Compound & Symmetry & Case & Functional & Remark & m$_e$* [m₀] \\
\hline
Al2InGaO6 & R3 & - & GGA-PBEsol & - & 0.31 \\
In$_6$Se$_5$S & Cm & nanosheet, 1 monolayer & PBE+D3 & - & 0.19 \\
TlTiAsSe$_5$ & P$\bar{1}$ & - & GGA-PBE & doubtful & 0.89 \\
ordered Sc$_{0.375}$In$_{0.125}$Ga$_{0.5}$N & P1 & - & GGA-PBE & - & 0.25 \\
AuBr & P42/ncm & - & vdW-DF-cx & - & 0.69 \\
Hf$_2$ZrS$_6$ & C2/m & nanosheet, 2 monolayers & GGA-PBE & doubtful & 0.45 \\
PdPtSe$_4$O$_{10}$ & P$\bar{1}$ & - & PW91 & - & 2.28 \\
ordered GaP$_{0.8}$Sb$_{0.2}$ & I$\bar{4}$m2 & - & DFT-LDA & - & 0.14 \\
ordered Na$_2$MgSe$_{0.5}$S$_{1.5}$ & Fmm2 & - & GGA-PBEsol & - & 0.28 \\
Ga$_2$AsCl & Pmn2$_1$ & - & GGA-PBEsol & doubtful & 0.43 \\
ordered W$_{0.5}$Mo$_{0.5}$SSe & Pm & - & r²SCAN+D3(BJ) & doubtful & 0.61 \\
Ti$_2$GeO$_6$ & C2 & - & LAK & doubtful & 1.56 \\
CuAlW$_2$O$_8$ & C2/c & - & GGA-PBEsol & - & 1.53 \\
Tl$_2$InSbS$_4$ & I$\bar{4}$2m & - & AM05 & doubtful & 0.35 \\
MgCd$_4$HgSe$_3$S$_3$ & Cm & - & LAK & - & 0.15 \\
Mg$_6$P$_3$Br$_2$Cl & R32 & - & GGA-PBE & - & 0.23 \\